First-principles data

1. Mg2ZnO3 (space group Immm), temperature: 300, bands: hse06, carriers: electrons, doping: 19: AMSET (r²SCAN's bands fitted to HSE06's, without spin-orbit coupling) Seebeck coefficient with 10¹⁹ electrons per cm³ at 300 K by AMSET -126 μV/K, peak power factor with electrons at 300 K by AMSET 3.5 μW/(cm K²), peak power factor with electrons at 300 K by AMSET along the best axis 3.6 μW/(cm K²), ratio of the best axis's peak power factor with electrons at 300 K by AMSET to the worst axis's at that doping 1.0, peak figure of merit with electrons at 300 K for an assumed lattice 0.10
2. ordered Mg2Ge0.5Si0.5 (space group R-3m), temperature: 300, bands: hse06, carriers: electrons, doping: 19: AMSET (r²SCAN's bands fitted to HSE06's, with spin-orbit coupling) Seebeck coefficient with 10¹⁹ electrons per cm³ at 300 K by AMSET -217 μV/K, peak power factor with electrons at 300 K by AMSET 32.1 μW/(cm K²), peak power factor with electrons at 300 K by AMSET along the best axis 32.5 μW/(cm K²), ratio of the best axis's peak power factor with electrons at 300 K by AMSET to the worst axis's at that doping 1.0, peak figure of merit with electrons at 300 K for an assumed lattice 0.61
3. Mg2SnGeN4 (space group Pc), temperature: 300, bands: hse06, carriers: electrons, doping: 19: AMSET without the carriers' screening of phonons (r²SCAN's bands fitted to HSE06's, with spin-orbit coupling) Seebeck coefficient with 10¹⁹ electrons per cm³ at 300 K by AMSET -109 μV/K, peak power factor with electrons at 300 K by AMSET 4.2 μW/(cm K²), peak power factor with electrons at 300 K by AMSET along the best axis 4.2 μW/(cm K²), ratio of the best axis's peak power factor with electrons at 300 K by AMSET to the worst axis's at that doping 1.0, peak figure of merit with electrons at 300 K for an assumed lattice 0.12